Computed values

- Zr2Co3Sn [P6_3/mmc, #194]: r2SCAN imaginary part of the dielectric constant due to interband transitions at 3 eV 15, imaginary part of the dielectric constant due to interband transitions at 5 eV 8.8
- Au3In2Bi [Cmcm, #63]: r2SCAN imaginary part of the dielectric constant due to interband transitions at 0.5 eV 97, imaginary part of the dielectric constant due to interband transitions at 0.75 eV 81, imaginary part of the dielectric constant due to interband transitions at 1 eV 53, imaginary part of the dielectric constant due to interband transitions at 1.25 eV 48, imaginary part of the dielectric constant due to interband transitions at 1.5 eV 37, imaginary part of the dielectric constant due to interband transitions at 2 eV 19
- Pt5In [C2/m]: r2SCAN stiffness matrix element C46 -13.8 GPa
- PuCu2Si2 [I4/mmm, #139]: r2SCAN stiffness matrix element C11 218 GPa, stiffness matrix element C12 49.3 GPa, stiffness matrix element C13 83.2 GPa, stiffness matrix element C33 214 GPa, stiffness matrix element C44 100 GPa, stiffness matrix element C66 72.6 GPa
- La4Mg3Al [R-3m]: r2SCAN imaginary part of the dielectric constant due to interband transitions at 3 eV 11, imaginary part of the dielectric constant due to interband transitions at 5 eV 3.5
- La4Zn3Bi8 [I-42m, #121]: r2SCAN+rVV10 ratio of absorption cross-section to particle volume for a small sphere suspended in water at wavelengths of 400 to 700 nm 11 μm²/μm³, ratio of absorption cross-section to particle volume for a small sphere suspended in water at wavelengths of 700 to 1350 nm 5.6 μm²/μm³
- RhCuAg [P4/nmm, #129]: r2SCAN average interband ε₂ between 800 and 2500 nm 66
- NpSi3 [Pm-3m, #221]: r2SCAN magnetic moment 0.00 μ_B/atom